C18H8N4O2 (C2/m), at 6 GPa
functional: rVV10
directionally averaged hole effective mass (harmonic mean): 1.529 m_e

Rb2ZnSnTe4 (No. 121), under uniaxial strain of -0.5% in the [001] direction
functional: r2SCAN
directionally averaged hole effective mass (harmonic mean): 0.704 m_e
E(ε) − E(0): 0.152 meV per atom
uniaxial stress σ (positive in tension): -0.248 GPa